Calculated properties

bare W(110), reaction [C2H5O]* + MoF6 → F* + [C2H5O]MoF5* at a full inhibitor layer of ethanol (bound by EtOH → C2H5O* + ½ H2; 6.7 per nm²), less one molecule per cell,, 1.48 nm² cell / rev-vdW-DF2//r2SCAN+rVV10 (remark: not checked against measurements; other bonds change too; the reference layer relaxed to a lower form; the top is only an upper limit; the top may be a constrained point on the way into the layer) / transition-state energy relative to the separated reactants: -0.43 eV
(110)-oriented silicon terminated with one hydrogen per topmost surface atom, tricarbonyl(2,3-dimethylbutadiene)ruthenium adsorbed, 1.25 nm² supercell / transition-state theory on ωB97M-V//r2SCAN+rVV10 (remark: not checked against measurements) / log10 of the molecular desorption rate constant in s⁻¹ at 150 °C: 12.5
hydroxylated monoclinic ZrO2(-111), with 4.5 bridging OH per nm², carrying the product of Ru(dmbd)(CO)3 → Ru(dmbd)(CO)2* + CO, reaction Ru(dmbd)(CO)2* + H2 → Ru(dmbd)(CO)(H2)* + CO, 1.33 nm² cell / rev-vdW-DF2//r2SCAN+rVV10 (remark: not checked against measurements) / activation barrier from the adsorbed state: 1.77 eV / transition-state energy relative to the separated reactants: 1.61 eV / energy of the adsorbed products relative to the separated reactants: 1.30 eV / reaction energy including product desorption, relative to the separated reactants: 1.37 eV / by-product desorption energy: 0.07 eV
clean Pt(111), reaction [C4H9O3P]H* + HfCl4 → [C4H9O3P]HfCl3* + HCl at a full inhibitor layer of butylphosphonic acid (bound by BuPO3H2 → PC4H10O3* + ½ H2; 4.8 per nm²), 1.67 nm² supercell / rev-vdW-DF2//r2SCAN+rVV10 (remark: not checked against measurements) / reaction energy including product desorption, relative to the separated reactants: 0.07 eV
clean Cu(100), reaction C4H9S* → C4H8 + SH* at a full inhibitor layer of butanethiol (bound by BuSH → C4H9S* + ½ H2; 5.9 per nm²), 1.01 nm² supercell / r2SCAN+rVV10 / interatomic distance across the newly formed H–S bond in the relaxed product: 1.35 angstrom
clean (111) face of CoSi2 exposing a Si-Co-Si triple layer, MoCl5 adsorbed on a full inhibitor layer of butanethiol (bound by BuSH → C4H9S* + H*; 3.6 per nm²), 1.10 nm² periodic slab, gas held at 10 Pa / transition-state theory on r2SCAN+rVV10 (remark: not checked against measurements; each molecule is taken to wait as the bound ion; the adsorbed precursor is ionized, so this holds only at about one per cell; with estimated vibrations) / log₁₀ of the equilibrium fractional surface coverage of the undissociated molecule at 400 °C, reactions excluded: -0.5
4H-SiC(0001) surface with one OH group bonded to each topmost Si, reaction Mo(PhEt)2 → Mo(PhEt)* + PhEt (Mo(PhEt)2 = bis(ethylbenzene)molybdenum), 0.98 nm² supercell / r2SCAN+rVV10 (remark: on the hexagonally stacked one of this polytype's two terraces) / interatomic distance across the newly formed Mo–O bond in the relaxed product: 2.26 angstrom
hydroxylated (0001) surface of hexagonal La2O3 with 10.0 OH groups per nm², RuO4 adsorbed, 1.20 nm² supercell / transition-state theory on rev-vdW-DF2//r2SCAN+rVV10 (remark: not checked against measurements; an electron probably moves on adsorption; its electronic state is in doubt; the slab has a lower form; the surface has many forms, and lower ones may exist) / Arrhenius activation energy of molecular desorption at 250 °C: 0.72 eV / log10 of the molecular desorption rate constant in s⁻¹ at 150 °C: 7.6 / log10 of the molecular desorption rate constant in s⁻¹ at 250 °C: 9.3 / log10 of the molecular desorption rate constant in s⁻¹ at 350 °C: 10.4 / log10 of the molecular desorption rate constant in s⁻¹ at 450 °C: 11.1
bare c-TaN(100) (distorted), reaction Mo(PhEt)2 → C16H19Mo* + H* (by C-H scission, on the surface's metal atoms; Mo(PhEt)2 = bis(ethylbenzene)molybdenum), 1.54 nm² periodic slab, gas held at 10 Pa / transition-state theory on rev-vdW-DF2//r2SCAN+rVV10 (remark: this method missed its lab check on sticking probabilities; a higher saddle may lie on the way; a structure isn't fully relaxed; its electronic state is in doubt; the adsorbed molecule has a nearly broken bond; the ideal slab's distortion is peculiar to this cell) / log10(net TOF / s⁻¹) at 150 °C, without competing reactions: 4.2 / log10(net TOF / s⁻¹) at 250 °C, without competing reactions: 4.1 / log10(net TOF / s⁻¹) at 350 °C, without competing reactions: 4.0 / log10(net TOF / s⁻¹) at 450 °C, without competing reactions: 3.8
Mo(110)-(2×1)-O (0.5 ML, threefold hollow sites), reaction MoO2Cl2 → MoO2Cl* + Cl* at a full inhibitor layer of aniline (bound by aniline → C6H6N* + ½ H2; 3.9 per nm²), 1.82 nm² periodic slab, gas held at 10 Pa / transition-state theory on r2SCAN+rVV10 (remark: not checked against measurements; from a constrained structure, not a true saddle; the inhibitors move aside, over an unknown barrier; the top may be a constrained point on the way into the layer; with estimated vibrations) / log10 A (s⁻¹), reaction from the adsorbed state, 400 °C: 12.2 / decadic logarithm of the rate coefficient in s⁻¹ for reaction out of the adsorbed state at 400 °C: 6.3
amorphous Al2O3 film surface with an areal OH density of 7.2/nm², reaction O-H* + Ru(acac)3 → O-Ru(acac)2* + Hacac (Ru(acac)3 = tris(acetylacetonato)ruthenium), 2.22 nm² supercell / optB88-vdW//r2SCAN+rVV10 (remark: not checked against measurements; one patch of a glass that a learned potential made; other bonds change too; the product isn't quite the equation's; the slab has a lower form) / reaction energy including product desorption, relative to the separated reactants: 0.65 eV
0.25 ML O(hcp)/Ru(0001) in the (2×2) phase, reaction [C4H9S]* + Ru(EtCp)2 → EtCp* + [C4H9S]Ru(EtCp) (Ru(EtCp)2 = bis(ethylcyclopentadienyl)ruthenium) at a full inhibitor layer of butanethiol (bound by BuSH → C4H9S* + ½ H2; 5.7 per nm²), less one molecule per cell,, 1.76 nm² periodic slab, gas held at 10 Pa / transition-state theory on r2SCAN+rVV10 (remark: not checked against measurements; an inhibitor lifts off the surface, over an unknown barrier; from a constrained structure, not a true saddle; the final products' energy is unknown; the reference layer relaxed to a lower form; with estimated vibrations) / log10(net TOF / s⁻¹) at 150 °C, without competing reactions: -53.3 / log10(net TOF / s⁻¹) at 250 °C, without competing reactions: -43.2 / log10(net TOF / s⁻¹) at 350 °C, without competing reactions: -36.3
dried amorphous SiO2 surface exposing strained Si sites (free OH density 1.4 nm⁻²), reaction O-H* + RuCp2 → O-Ru(C5H5)* + CpH (RuCp2 = bis(cyclopentadienyl)ruthenium), 1.45 nm² periodic slab, gas held at 10 Pa / transition-state theory on optB88-vdW//r2SCAN+rVV10 (remark: not checked against measurements; one patch of a glass that a learned potential made; the slab has a lower form) / Arrhenius activation energy of the gaseous product's desorption step, 250 °C: 1.43 eV / lg(k_des/s⁻¹) for gaseous product desorption, T = 250 °C: 4.7
amorphous HfO2 film surface with an areal OH density of 6.7/nm², reaction HfCl4 → HfCl3* + Cl* at a full inhibitor layer of FC6H4NH2 (bound by FC6H4NH2 + OH* → C6H5NF* + H2O; 3.3 per nm²), 1.19 nm² periodic slab, gas held at 10 Pa / transition-state theory on rev-vdW-DF2//r2SCAN+rVV10 (remark: not checked against measurements; from a constrained structure, not a true saddle; one patch of a glass that a learned potential made; the top may be a constrained point on the way into the layer; the top of the way in, as none of the reaction's own was located; with estimated vibrations) / log10(net TOF / s⁻¹) at 150 °C, without competing reactions: -6.3 / log10(net TOF / s⁻¹) at 250 °C, without competing reactions: -5.3 / log10(net TOF / s⁻¹) at 350 °C, without competing reactions: -4.7
disordered RuO2 layer on Ru(0001), with 3.8 OH per nm² (a model of ruthenium's native oxide), reaction C2H3O2* → CH3* + CO2 at a full inhibitor layer of acetic acid (bound by AcOH + OH* → C2H3O2* + H2O; 3.8 per nm²), 1.57 nm² cell / optB88-vdW//r2SCAN+rVV10 (remark: r2SCAN+rVV10 missed its lab check on layers' densities and losses; its electronic state is in doubt; one patch of a glass that a learned potential made) / reaction energy with products adsorbed: 1.11 eV / ΔEr (gaseous product desorbed): 1.76 eV / by-product desorption energy: 0.65 eV
a-Si3N4 with 4.3 NH2/nm² and 4.3 NH/nm², H2 adsorbed on a full inhibitor layer of butyltrihydroxysilane (bound by Si(nBu)(OH)3 + NH2* → SiC4H11O3* + NH3; 3.4 per nm²), 1.16 nm² periodic slab, gas held at 10 Pa / transition-state theory on rev-vdW-DF2//r2SCAN+rVV10 (remark: r2SCAN+rVV10 missed its lab check on layers' densities and losses; one patch of a glass that a learned potential made; the slab has a lower form) / log₁₀ of the equilibrium fractional surface coverage of the undissociated molecule at 250 °C, reactions excluded: -8.8